Computed values

formula, symmetry, system, method, remark, result, expt.
CdPbO3, R-3, -, MACE-MPA-0 (machine-learned potential), without LO-TO splitting, top zone-centre optical mode 526 cm-1, -
ZrO2, C2/m, "(110) slab, 9.0 Å thin film", TASK, -, CBM depth below vacuum 1.77 eV, ZrO2 (phase not stated): electron affinity 2.4 eV